Calculated properties

formula  space group  case  functional  remark  result
w-Zn<sub>0.67</sub>Mg<sub>0.33</sub>O with 4.17% Al and 2.08% compensating vacancies on the cation sublattice  -  stress-free, one quasi-random Zn29Mg16Al2O48 cell  HSE06  not checked against measurements  low-frequency dielectric constant for E ⊥ c, clamped cell 7.04; clamped static relative permittivity along the c axis 8.28
gaseous GaMe2(NMe2)  -  name: (dimethylamido)dimethylgallium  binary-encounter-Bethe (BEB) theory on Hartree-Fock orbitals with an ωB97M-V threshold  not checked against measurements  Maxwellian electron-impact ionization rate coefficient at T<sub>e</sub> = 2 eV 5.9e-16 m³/s; Maxwellian electron-impact ionization rate coefficient at T<sub>e</sub> = 3 eV 3.9e-15 m³/s; Maxwellian electron-impact ionization rate coefficient at T<sub>e</sub> = 5 eV 2.3e-14 m³/s; Maxwellian electron-impact ionization rate coefficient at T<sub>e</sub> = 10 eV 1.2e-13 m³/s
AlN(10-10), bare before modification, with each of 4.3 N per nm² replaced by 3 Cl  -  reaction N(surface) + 3 HCl(g) → 3 Cl(surface) + NH3(g), 0.93 nm² cell  HSE06//r2SCAN+rVV10  not checked against measurements; a rebuilt layer, which a real surface needn't reach  mean differential reaction energy over the range from zero to this coverage -3.20 eV; mean reaction energy between 3.2 nm⁻² and this coverage -1.52 eV
fluorine–bismuth neutral-atom pair in isolation  -  lowest electronic state found, head-on collision, by centre-of-mass energy  scalar-relativistic LDA  not checked against measurements; lacks spin-orbit coupling, which matters here  minimum internuclear distance at a collision energy of 1 eV 1.521 Å; minimum internuclear distance at a collision energy of 3 eV 1.475 Å; minimum internuclear distance at a collision energy of 10 eV 1.367 Å; minimum internuclear distance at a collision energy of 30 eV 1.206 Å; minimum internuclear distance at a collision energy of 100 eV 0.979 Å
tetragonal Sr<sub>2</sub>ZrO<sub>4</sub>  P4<sub>2</sub>/ncm, #138  -  LDA  -  total (electronic + ionic) dielectric constant (at 0 K) 21.7
full-Heusler LuNi<sub>2</sub>Sn  -  r2SCAN structure  r²SCAN  -  ρ₀λ figure of merit in the constant-mean-free-path approximation 13.0 ×10⁻¹⁶ Ω m²
Mo(110) (clean surface)  -  reaction BuPO3H2 → O2P(OH)Bu* + H* (by O-H scission; BuPO3H2 = butylphosphonic acid), 1.12 nm² cell  r2SCAN+rVV10  not checked against measurements  reaction energy to the adsorbed products relative to the separated reactants (annealed surface) -3.90 eV
indium zinc oxide (amorphous, 5 In per 1 Zn)  -  O atom (bonded to 3 In; 3.50 Å from the defect) at an O vacancy holding one H (charge +1; as H on metal; the missing O was bonded to 3 In and 1 Zn; nearest metals In at 2.0 Å, Zn at 2.5 Å, In at 2.6 Å, In at 2.8 Å and In at 3.0 Å)  r²SCAN  not checked against measurements; a learned potential made the glass; without the cell's charged background, about 0.2 eV higher per unit of positive charge; with the core hole its sign may differ  initial-state O 1s core-level shift (CLS) from the mean O binding energy in the defect-free film 0.53 eV; initial-state chemical shift of the O 1s XPS binding energy from the same atom's defect-free value 0.18 eV
sublimation Cu2(C10H21N2)2(s) → Cu2(C10H21N2)2(g) (C10H21N2 has SMILES CCC(C)N=C(C)[N-]C(C)CC)  -  molecular crystal, space group C2/c, 2 formula units per primitive cell, an ordered model of a disordered crystal  r2SCAN-D4//rev-vdW-DF2  the same calculation in rev-vdW-DF2 missed its lab check on differences between like compounds; the crystal's structure is less sure, from a coarse mesh  electronic sublimation energy (no vibrational corrections) 123.9 kJ mol⁻¹; molar sublimation enthalpy Δ_subH_m(298 K) 123.3 kJ mol⁻¹; D4 vdW part of the vibrationless sublimation energy 92.8 kJ mol⁻¹
La-substituted wurtzite Al<sub>0.83</sub>Sc<sub>0.17</sub>N (16.7% cation-site substitution)  -  stress-free, one quasi-random Al32Sc8La8N48 cell, lowest unconstrained path found for polarization reversal in 48 formula units  GGA-PBEsol  not checked against measurements; the path passes a structure below both polar states  energy barrier for polarization reversal 17.5 meV per formula unit
polar orthorhombic (Pca21) ZrO2 with Sr on 3.12% of the cation sites and compensating vacancies on 1.56% of the O sites  -  (111) film at -2% biaxial strain, one quasi-random Zr31SrO63 cell, uniform polarization reversal with oxygen crossing the cation planes, through Pbcm  r²SCAN  the same calculation in r2SCAN+rVV10 missed its lab check; real films switch at far lower fields  E<sub>c</sub>,int from the path's maximum slope, forward direction 14.2 MV/cm; intrinsic E<sub>c</sub> from the steepest slope of the path (backward) 15.9 MV/cm
amorphous 2:2:1 indium-gallium-zinc oxide  -  O atom (neighbours Ga at 1.93 Å (which has 6 O), In at 2.14 Å (6 O), In at 2.17 Å (5 O), In at 2.27 Å (6 O); 2.45 Å from the defect) at interstitial H (charge -1; as H on metal; nearest metals Zn at 1.9 Å, In at 1.9 Å, In at 2.1 Å, In at 3.2 Å and In at 3.3 Å)  HSE06 on r2SCAN geometries  such values missed their lab check; a learned potential made the glass; usually not the lowest form at this charge  ¹⁷O NMR quadrupolar coupling parameter C_Q 1.47 MHz; asymmetry parameter η of the electric field gradient tensor 0.45
H<sub>3</sub>PO<sub>4</sub>-aided aqueous reaction of water with the SiO<sub>2</sub> model cluster SiF<sub>3</sub>-OSi(OH)<sub>2</sub>F that breaks the Si–O bond  -  3 further explicit waters, etchant at 1 mol/L, associative path  PBE0-D3(BJ)/SMD//B3LYP-D4  this method missed its lab check; rough, as its top isn't a saddle  Δ‡G at 25 °C (greatest increase from the reactants or any preceding local minimum) 37.2 kJ mol⁻¹; lg(k/s⁻¹) per bond from Eyring theory at 25 °C and c(etchant) = 1 mol/L 6.3
cubic rhodium silicide  P2<sub>1</sub>3, #198  [100](001) slip, between atomic planes 1.43 Å apart  LDA on r2SCAN geometries  not checked against measurements  unstable SFE with out-of-plane relaxation only 1883 mJ/m²
an isolated pair of neutral Ga and Ta atoms  -  lowest electronic state found, relative to the separate atoms  scalar-relativistic LDA  not checked against measurements; lacks spin-orbit coupling, which matters here  interaction energy ΔE<sub>int</sub> at 1.6 Å 9.585 eV; interaction energy ΔE<sub>int</sub> at 1.8 Å 2.257 eV; interaction energy ΔE<sub>int</sub> at 2 Å -0.807 eV; interaction energy ΔE<sub>int</sub> at 2.2 Å -2.035 eV; interaction energy ΔE<sub>int</sub> at 2.4 Å -2.741 eV
the gas-phase dissociative electron attachment e⁻ + AsCl2(NEt2) → AsCl2 + NEt2⁻  -  -  ωB97M-V//ωB97X-D3(BJ)  not checked against measurements  minimum energy thermochemically required for the reaction at 0 K 1.86 eV